DFT results

According to r2SCAN+rVV10, 3-hexyne adsorbed on amorphous SiO2 with 4.1 F per nm² (molecular adsorption, coverage 0.69 nm⁻²) (remark: not checked against measurements; one small patch, and a learned potential made the glass; the surface is metastable, as it has a lower form) has an adsorption energy, defined as E(adsorbate/surface) − E(surface) − E(free adsorbate) of -0.59 eV. At the optB88-vdW//rev-vdW-DF2 level, Zn(C₂H₅)₂ adsorbed on C₂H₅-precovered Mo(110) with 3.6 C₂H₅ per nm² (cell cross-section 1.12 nm^2) (remark: the same calculation in rev-vdW-DF2 missed its lab check on clean surfaces; the layer rearranges into a higher form than its reference, and a lower one may exist; an adsorbed state may be short-lived) shows an energy of adsorption (negative = exothermic) of -1.26 eV.